{"formula": "orthorhombic NbRuIrCu", "sg": "Pmmm", "xc": "SevenNet-l3i5 (machine-learned potential)", "remark": "doubtful: it relaxed to a cell whose proportions differ from the given one's by over 8%", "modulus of rigidity (Hill average) [GPa]": 62.29, "Hill-averaged Young's modulus [GPa]": 173.5, "Voigt-Reuss-Hill Poisson ratio ν_VRH": 0.393, "longitudinal acoustic velocity (polycrystalline average) [km/s]": 5.270, "speed of sound (shear waves, polycrystal) [km/s]": 2.215, "Debye characteristic temperature from elastic data [K]": 304.4}